First-principles data

| formula | system | functional | remark | result |
|---|---|---|---|---|
| reaction Ru(hfac)2(CO)2* → Ru(hfac)(CO)2* + hfac* on Ru(0001) precovered with 5.0 H per nm² | 1.59 nm² cell, hfac: hexafluoroacetylacetonate | optB88-vdW//rev-vdW-DF2 | the same calculation in rev-vdW-DF2 missed its lab check on clean surfaces' barriers; the search may have missed a lower arrangement of the layer; DFT didn't follow the whole path | activation barrier from the adsorbed reactant 0.72 eV |
| the reaction CH3OH* → CH3* + OH* on Mo(110) precovered with 12.5 CO per nm² | 1.12 nm² cell | optB88-vdW//rev-vdW-DF2 | the same calculation in rev-vdW-DF2 missed its lab check on clean surfaces' barriers | activation barrier from the adsorbed reactant 1.28 eV; reverse activation barrier from the separately adsorbed products 1.67 eV; energy of the transition state relative to the gas-phase reactant 0.87 eV; energy of the transition state less that on the clean surface, both relative to the gas 0.72 eV |